Computed values

- reaction cyclo[C(CC)CCCHCHCH]* → cyclo[C(C)CCCHCHCH]* + C* on Ru(10-15): harmonic transition-state theory on r²SCAN+rVV10//rev-vdW-DF2 (remark: the same calculation in rev-vdW-DF2 missed its lab check on barriers) log10 of the forward rate constant in s⁻¹ (200 °C) -2.5, log10 of the forward rate constant in s⁻¹ (300 °C) 0.3, log10 of the forward rate constant in s⁻¹ (400 °C) 2.2, log10 of the backward rate constant in s⁻¹ (300 °C, per site at unit coverages) -1.9
- dissociation of adsorbed MoO(C₆H₆) into adsorbed Mo(C₆H₆) and O on Mo(111): harmonic transition-state theory on RPBE//rev-vdW-DF2 log10 of the forward rate constant in s⁻¹ (200 °C) 6.7, log10 of the forward rate constant in s⁻¹ (300 °C) 7.8, log10 of the forward rate constant in s⁻¹ (400 °C) 8.6, log10 of the backward rate constant in s⁻¹ (300 °C, per site at unit coverages) 6.2